tetragonal GaIrRh6 (No. 123) was studied in r2SCAN, where its ε″ (interband, 0.5 eV) equals 138, its ε″ (interband, 0.75 eV) equals 99, its ε″ (interband, 1 eV) equals 94, its ε″ (interband, 1.25 eV) equals 93, its ε″ (interband, 1.5 eV) equals 66 and its ε″ (interband, 2 eV) equals 36. orthorhombic Au2AgPd3 (No. 65) was studied in r2SCAN, where its ε″ (interband, 0.5 eV) equals 27, its ε″ (interband, 0.75 eV) equals 26, its ε″ (interband, 1 eV) equals 24, its ε″ (interband, 1.25 eV) equals 21, its ε″ (interband, 1.5 eV) equals 18 and its ε″ (interband, 2 eV) equals 15.